{"formula": "amorphous In-Zn mixed oxide with a molar In-to-Zn ratio of 1:5", "case": "Zn atom (bonded to 4 O and 1 H; to 4 O without the defect; 1.76 Å from the defect) at interstitial H (charge -1; as H on metal; nearest metals Zn at 1.7 Å, Zn at 1.8 Å, Zn at 2.2 Å, Zn at 2.7 Å and Zn at 2.7 Å)", "xc": "HSE06 on r²SCAN geometries", "remark": "such values missed their lab check; a learned potential made the glass; usually not the lowest form at this charge", "quadrupole coupling C_Q of ⁶⁷Zn [MHz]": 18.9}
{"formula": "amorphous In-Zn oxide (In:Zn = 1:2)", "case": "Zn atom (bonded to 4 O; 3.82 Å from the defect) at an O vacancy with one H 2.6 Å away (charge -1; as H on metal; the missing O was bonded to 2 In and 1 Zn; the metals nearest to the vacant site are Zn at 1.7 Å, In at 1.7 Å, In at 1.9 Å, In at 3.2 Å and Zn at 3.7 Å)", "xc": "LAK on r²SCAN geometries", "remark": "such values missed their lab check; a learned potential made the glass; metals trap two of the electrons, and in HSE06 such forms are almost never as stable as charge +1", "quadrupole coupling C_Q of ⁶⁷Zn [MHz]": -20.8}
{"formula": "non-crystalline In–Ga–Zn oxide with [In]:[Ga]:[Zn] = 1:2:1", "case": "Zn atom (bonded to 5 O; to 4 O without the defect; 3.70 Å from the defect) at an O vacancy with one H 3.9 Å away (charge -1; as H on metal; the missing O was bonded to 1 In and 2 Ga; the metals nearest to the vacant site are In at 1.4 Å, Ga at 1.7 Å, Zn at 2.2 Å, Ga at 2.8 Å and Zn at 3.6 Å)", "xc": "r²SCAN", "remark": "such values missed their lab check; a learned potential made the glass; metals trap two of the electrons, and in HSE06 such forms are almost never as stable as charge +1", "quadrupole coupling C_Q of ⁶⁷Zn [MHz]": -24.0, "field-gradient asymmetry η": 0.29}
{"formula": "amorphous In-Ga-Zn oxide (In:Ga:Zn = 3:2:1)", "case": "Zn atom (bonded to 5 O; 3.73 Å from the defect) at interstitial H (charge -1; as H on metal; nearest metals Ga at 1.6 Å, Zn at 1.8 Å, Ga at 2.9 Å, Ga at 3.2 Å and In at 3.4 Å)", "xc": "r²SCAN", "remark": "such values missed their lab check; a learned potential made the glass; usually not the lowest form at this charge", "quadrupole coupling C_Q of ⁶⁷Zn [MHz]": 22.2, "field-gradient asymmetry η": 0.46}
{"formula": "amorphous Ga-Zn mixed oxide with a molar Ga-to-Zn ratio of 1:2", "case": "Zn atom (bonded to 4 O at 1.90 to 2.08 Å), defect-free, melt-quenched sample 6", "xc": "LAK on r²SCAN geometries", "remark": "such values missed their lab check; a learned potential made the glass", "quadrupole coupling C_Q of ⁶⁷Zn [MHz]": 23.9}
{"formula": "amorphous Ga-Zn mixed oxide with a molar Ga-to-Zn ratio of 1:1", "case": "Zn atom (bonded to 4 O; 3.23 Å from the defect) at interstitial H (charge +1; as a hydroxyl; nearest metals Ga at 2.4 Å, Zn at 2.6 Å, Zn at 2.9 Å, Ga at 3.2 Å and Zn at 3.2 Å)", "xc": "r²SCAN", "remark": "such values missed their lab check; a learned potential made the glass; includes a lasting rearrangement of the glass", "quadrupole coupling C_Q of ⁶⁷Zn [MHz]": -26.4, "field-gradient asymmetry η": 0.81}
{"formula": "non-crystalline In–Ga–Zn oxide with [In]:[Ga]:[Zn] = 1:3:2", "case": "Zn atom (bonded to 4 O at 1.98 to 2.01 Å), defect-free, melt-quenched sample 8", "xc": "r²SCAN with semicore states", "remark": "such values missed their lab check; a learned potential made the glass", "quadrupole coupling C_Q of ⁶⁷Zn [MHz]": -14.4}
{"formula": "non-crystalline In–Ga–Zn oxide with [In]:[Ga]:[Zn] = 1:1:4", "case": "Zn atom (bonded to 5 O; 2.80 Å from the defect) at an O vacancy holding two H (charge +2; as one H on metal and a hydroxyl; the missing O was bonded to 2 In and 2 Zn; nearest metals In at 1.9 Å, Zn at 2.1 Å, Zn at 2.2 Å, Ga at 3.1 Å and In at 3.2 Å)", "xc": "LAK on r²SCAN geometries", "remark": "such values missed their lab check; a learned potential made the glass", "quadrupole coupling C_Q of ⁶⁷Zn [MHz]": -31.8}
{"formula": "non-crystalline In–Ga–Zn oxide with [In]:[Ga]:[Zn] = 2:1:3", "case": "Zn atom (bonded to 4 O; 3.16 Å from the defect) at an O vacancy (charge +2; the missing O was bonded to 2 In and 1 Zn; nearest metals Zn at 2.4 Å, Zn at 2.6 Å, In at 2.7 Å, In at 3.0 Å and In at 3.1 Å)", "xc": "r²SCAN", "remark": "such values missed their lab check; a learned potential made the glass", "quadrupole coupling C_Q of ⁶⁷Zn [MHz]": 19.5, "field-gradient asymmetry η": 0.22}
{"formula": "amorphous Ga-Zn oxide (Ga:Zn = 2:1)", "case": "Zn atom (bonded to 4 O at 1.91 to 2.01 Å), defect-free, quenched sample 6", "xc": "LAK on r²SCAN geometries", "remark": "such values missed their lab check; a learned potential made the glass", "quadrupole coupling C_Q of ⁶⁷Zn [MHz]": -13.1}
{"formula": "non-crystalline In–Ga–Zn oxide with [In]:[Ga]:[Zn] = 3:1:1", "case": "Zn atom (bonded to 4 O; 3.52 Å from the defect) at an O vacancy (charge 0; the missing O was bonded to 4 In; nearest metals In at 1.9 Å, In at 2.3 Å, In at 2.6 Å, In at 2.6 Å and In at 2.8 Å)", "xc": "LAK on r²SCAN geometries", "remark": "such values missed their lab check; a learned potential made the glass; it may ionize in a larger cell; the sign means little, as η is near 1", "quadrupole coupling C_Q of ⁶⁷Zn [MHz]": 14.1}
{"formula": "amorphous In-Zn mixed oxide with a molar In-to-Zn ratio of 1:1", "case": "Zn atom (bonded to 4 O; 2.85 Å from the defect) at an O vacancy holding two H (charge +2; as one H on metal and a hydroxyl; the missing O was bonded to 3 In and 1 Zn; nearest metals Zn at 1.8 Å, In at 2.2 Å, In at 2.3 Å, In at 2.8 Å and In at 3.0 Å)", "xc": "LAK on r²SCAN geometries", "remark": "such values missed their lab check; a learned potential made the glass", "quadrupole coupling C_Q of ⁶⁷Zn [MHz]": 11.4}